DFT results

r²SCAN+rVV10 gives the reaction RuCpEt(CO)2 → Ru(C5H5)Et(CO)* + CO (RuCpEt(CO)2 = dicarbonyl(cyclopentadienyl)(ethyl)ruthenium) on AlN(0001) with every outermost Al atom capped, 75% by NH2 and 25% by NH3 (1.00 nm² supercell) (remark: the polar slab has an unscreened field) a newly formed Ru-N bond length in the product of 2.44 Å.